Simulation summary

tetragonal Ba3CoN2F in P4/mmm by r2SCAN -> enthalpy of formation -1.27 eV atom⁻¹
orthorhombic (NO2)TaF6 in Cmmm by r2SCAN -> r2SCAN E_g w/o SOC 4.33 eV
La8Co3Rh2 in C2/m by r2SCAN -> d_NN(La–Co) 2.66 Å, d_NN(La–Rh) 2.84 Å
hexagonal Ca5In3 in P-62m by r2SCAN -> PDOS(E_F) of calcium 3d orbitals per eV per atom of Ca 0.17, PDOS(E_F) of indium 5s orbitals per eV per atom of In 0.029, PDOS(E_F) of indium 5p orbitals per eV per atom of In 0.29
Cr3NiP2 in Pmc21 by r2SCAN -> enthalpy of formation -0.47 eV atom⁻¹
orthorhombic Ga3Al2P3S3 in Pmm2 by r2SCAN -> average net Bader charge per Ga atom 0.98 e, average net Bader charge per Al atom 2.30 e, average net Bader charge per P atom -1.11 e, average net Bader charge per S atom -1.40 e
orthorhombic Nb3AlC in Cmcm by r2SCAN -> Im ε_inter at ħω = 0.5 eV 47, Im ε_inter at ħω = 0.75 eV 38, Im ε_inter at ħω = 1 eV 32, Im ε_inter at ħω = 1.25 eV 28, Im ε_inter at ħω = 1.5 eV 29, Im ε_inter at ħω = 2 eV 22
monoclinic C16H18ClNO3 in P2_1 by r2SCAN+rVV10 -> distance to the convex hull 182 meV/atom, E_coh 4.86 eV atom⁻¹, ρ_calc 1.40 g cm⁻³